{"compound": "tetragonal CoRbO2", "space_group": "I-42d, no. 122", "method": "r2SCAN+U", "ρ_calc [g/cm3]": 4.56, "experiment": "CoRbO2 (orthorhombic, Pbca): density 4.46 g/cm³ (powder, directly measured, not X-ray density)"}